Simulation summary

With DFT-PBEsol, we obtain for orthorhombic yttrium indium oxide a heat of formation of -2.60 eV/atom.
Calculations on Ti2TaC3 (space group P-3m1) with DFT (LDA) yield a heat of formation of -0.88 eV/atom.
Calculations on La3YS4 (space group Cmmm) with r2SCAN+SOC yield a heat of formation of -2.41 eV/atom.
With SOGGA, we obtain for the Cu-In compound CuIn (space group P6/mmm, no. 191) a heat of formation of -0.02 eV/atom.